Simulation summary

BaCaZn4O6 (C2/m)
functional: MACE-MPA-0 (machine-learned potential)
bulk elastic modulus: 117 GPa

γ-H4NI
functional: rev-vdW-DF2
bulk elastic modulus: 12 GPa
measured: H4NI (8-coordinate, Pm-3m): bulk modulus 18.8 GPa (8-coordinate polymorph)

Ca2Zn2CuAl (Cmcm, orthorhombic)
functional: DFT-r2SCAN
bulk elastic modulus: 60 GPa

Co4ZnGa3 (P4/mmm, tetragonal)
functional: DFT-r2SCAN
bulk elastic modulus: 198 GPa

LiCdInTe3 (P1, triclinic)
functional: DFT-r2SCAN
bulk elastic modulus: 29 GPa

Ba3CaSr4Cd8 (R3m, rhombohedral)
functional: DFT-PBEsol
bulk elastic modulus: 16 GPa

MgFeNi2C (P4/mmm)
functional: DFT-PBEsol
bulk elastic modulus: 197 GPa

Y2CuGa (P4/mmm)
functional: DFT-PBEsol
bulk elastic modulus: 74 GPa

Li2MgCoN2 (R3m, rhombohedral)
functional: SevenNet-l3i5 (machine-learned potential)
remark: not the ground state
bulk elastic modulus: 96 GPa

BaCo2B2 (I4/mmm, tetragonal)
functional: DFT-PBEsol
bulk elastic modulus: 106 GPa

LaPd5Ag2 (I4/mmm, tetragonal)
functional: MACE-MPA-0 (machine-learned potential)
bulk elastic modulus: 101 GPa

Si13C (Imm2, orthorhombic)
functional: AM05
bulk elastic modulus: 95 GPa

La2Pd6B (P-3m1, trigonal)
functional: DFT-PBEsol
bulk elastic modulus: 129 GPa

CdZn3S3Se (Cm, monoclinic)
functional: PET-OMat-S (machine-learned potential)
bulk elastic modulus: 60 GPa

BaNi2Ge (P6_3/mmc, hexagonal)
functional: PET-OMat-S (machine-learned potential)
bulk elastic modulus: 64 GPa

TaTi2Si3 (P2/m)
functional: PET-OMAD-S (machine-learned potential)
bulk elastic modulus: 146 GPa